Crystal	Method	Remark	Conduction offset (film less substrate) [eV]
P-3m1 La2O3(01-11) on R-3m GeSb2Te4(0001)	r2SCAN+rVV10 with HSE06 band edges	this method missed its lab check	3.49
R$\bar{3}$m MgCN$_2$ (01$\bar{1}$2) covered by P4/nmm BiOF (001)	r2SCAN+rVV10 with HSE06 band edges	this method missed its lab check	-2.84